First-principles data

| compound | symmetry | theory | NN Pa–P separation [angstrom] |
|---|---|---|---|
| P4Pa3 | No. 220 | r2SCAN | 2.83 |